Calculated properties

[RPBE] N4 V1 Zr3 (#221), (001) plane strained biaxially by +1%: net magnetic moment μ = 0.00 μB per atom
[PBEsol] fcc cobalt metal: θD^el = 531.1 K [lab value: Debye temperature = 410 K (cubic)]
[MEAM (force field)] Fe1 Mn1 (#123), (100) plane strained biaxially by -1.5%: strain energy = 4.059 meV per atom, ⟨σ∥⟩ (tension positive) = -3.603 GPa
[PBEsol] Ca1 Mg2 Sb2 (#164): εs = 16.9